Calculated properties

At the PBEsol ΔSCF on r2SCAN+rVV10 geometries level, a C atom (in C9H17HfN2; bonded to H, 2 C and Hf; one of 5 alike) of reacted HfCp(NMe2)3 (split into C9H17HfN2 (on Ge) and C2H6N (on Si)) on bare Si0.5Ge0.5(100), with buckled dimers (p(2×2)) (coverage 0.82 per nm²) (remark: its lab check passed, but had no case like this; one random arrangement of the alloy; other products may be lower) shows a core-level C 1s binding energy (from the vacuum level of the adsorbate-free surface, calibrated to one measured line) of 289.78 eV.

At the HSE06 ΔSCF on r2SCAN+rVV10 geometries level, a C atom (in C5CrO5; bonded to O and Cr; one of 5 alike) of the adsorbed product of the step Cr(CO)6 → Cr(CO)5* + CO on α-Al2O3 (0001) (hydroxylated, bridging OH: 15.3 nm⁻²) (surface coverage 0.73 nm⁻²) (remark: its lab check passed, but had no case like this; the product may have lower forms; less sure, as electrons probably drifted into a level that the hole pulls down) shows a core-level C 1s binding energy (from the vacuum level of the adsorbate-free surface, calibrated to one measured line) of 291.84 eV.

At the PBEsol ΔSCF on r2SCAN+rVV10 geometries level, a C atom (bonded to 3 H and Al; one of 2 alike) of intact adsorbed AlMe2(OiPr) on OH-terminated 4H-SiC(0001) (one OH per surface Si atom) (surface coverage 1.02 nm⁻²) (remark: its lab check passed, but had no case like this; an idealized termination) shows a core-level C 1s binding energy (from the vacuum level of the adsorbate-free surface, calibrated to one measured line) of 287.89 eV and a core-level C 1s binding-energy shift (relative to the substrate's own line) of 0.02 eV.

At the HSE06 ΔSCF on r2SCAN+rVV10 geometries level, a C atom (bonded to 3 H and N; C-N 1.46 Å) of intact adsorbed Sn(NMe2)4 on bare (-111) surface of monoclinic HfO2 (surface coverage 0.76 nm⁻²) (remark: its lab check passed, but had no case like this) shows a core-level C 1s binding energy (from the vacuum level of the adsorbate-free surface, calibrated to one measured line) of 290.90 eV.

According to r2SCAN ΔSCF on r2SCAN+rVV10 geometries, a C atom (in C4H12NSi; bonded to 3 H and N; one of 2 alike) of reacted SiMe3(NMe2) (split into C4H12NSi (on Ta), CH2 (on Ta) and H (on Ta)) on bare θ-TaN(0001), ending in Ta (surface coverage 1.12 nm⁻²) (remark: its lab check passed, but had no case like this; the surface is metastable, as it has a lower form; other products may be lower) has a core-level C 1s binding energy (from the Fermi level, calibrated to one measured line) of 285.62 eV.

At the PBEsol ΔSCF on r2SCAN+rVV10 geometries level, a C atom (in C2H6Ga; bonded to 3 H and Ga, and to W of the surface) of the adsorbed product of the step GaMe3 → GaMe2* + Me* on clean (110) surface of tungsten (surface coverage 0.88 nm⁻²) (remark: its lab check passed, but had no case like this; the product may have lower forms) shows a core-level C 1s binding energy (from the Fermi level, calibrated to one measured line) of 283.50 eV.

At the PBEsol ΔSCF on r2SCAN+rVV10 geometries level, a C atom (in C5H7O2; bonded to H and 2 C, and to C of the surface) of reacted acetylacetone (enol) (split into C5H7O2 (on C) and H (on C)) on bare diamond(100), with symmetric dimers (2×1) (coverage 0.99 per nm²) (remark: other products may be lower) shows a core-level C 1s binding energy (from the vacuum level of the adsorbate-free surface, calibrated to one measured line) of 290.50 eV and a core-level C 1s binding-energy shift (relative to the substrate's own line) of -0.56 eV.

At the r2SCAN ΔSCF on r2SCAN+rVV10 geometries level, a C atom (in C8H13Pt; bonded to H and 2 C, and to 2 Ta of the surface) of reacted Pt(MeCp)Me3 (split into C8H13Pt (on Ta) and CH3 (on Ta)) on clean (110) surface of tantalum (surface coverage 0.81 nm⁻²) (remark: its lab check passed, but had no case like this; other products may be lower) shows a core-level C 1s binding energy (from the Fermi level, calibrated to one measured line) of 284.01 eV.

At the PBEsol ΔSCF on r2SCAN+rVV10 geometries level, a C atom (bonded to 2 H, N and C; C-N 1.49 Å, C-C 1.52 Å) of intact adsorbed Hf(NEtMe)4 on α-cristobalite SiO2(101) slab with a surface F density of 4.9 atoms/nm² (surface coverage 0.61 nm⁻²) (remark: its lab check passed, but had no case like this) shows a core-level C 1s binding energy (from the vacuum level of the adsorbate-free surface, calibrated to one measured line) of 291.81 eV.

According to HSE06 ΔSCF on r2SCAN+rVV10 geometries, a C atom (bonded to O and 2 C) of intact adsorbed hexafluoroacetylacetone (enol) on hydroxylated hexagonal La2O3(0001) with a surface OH concentration of 10.0 × 10¹⁴ cm⁻² (surface coverage 0.83 nm⁻²) (remark: its lab check passed, but had no case like this; one of several forms of this termination; the surface is metastable, as it has a lower form; a bond of the surface opens; a little less sure, as it converged slowly) has a core-level C 1s binding energy (from the vacuum level of the adsorbate-free surface, calibrated to one measured line) of 290.48 eV.

At the r2SCAN ΔSCF on r2SCAN+rVV10 geometries level, a C atom (in C4H10Al; bonded to 2 H, C and Al; one of 2 alike) of reacted AlEt3 (split into C4H10Al (on Cu and O) and C2H5O (with O from the slab, with no bond to the surface)) on bare Cu2O(111) surface (surface coverage 0.81 nm⁻²) (remark: its lab check passed, but had no case like this; another termination may be more stable; the surface is metastable, as it has a lower form; other products may be lower) shows a core-level C 1s binding energy (from the vacuum level of the adsorbate-free surface, calibrated to one measured line) of 289.05 eV.

According to r2SCAN ΔSCF on r2SCAN+rVV10 geometries, a C atom (in a molecule with no bond to the surface; bonded to N and 2 C) of intact adsorbed aniline on a-Si3N4 with 4.3 NH2/nm² and 4.3 NH/nm² (surface coverage 0.86 nm⁻²) (remark: its lab check passed, but had no case like this; one small patch, and a learned potential made the glass; the surface is metastable, as it has a lower form) has a core-level C 1s binding energy (from the vacuum level of the adsorbate-free surface, calibrated to one measured line) of 289.89 eV.